Computed values

Within revPBE, tetragonal ordered KBr₀.₅Cl₀.₅ in P4/mmm (remark: doubtful: it includes the strain energy of another functional's geometry) is found to have an enthalpy of mixing ΔH_mix from the Pm-3m end members KCl and KBr of 6.707 meV/atom.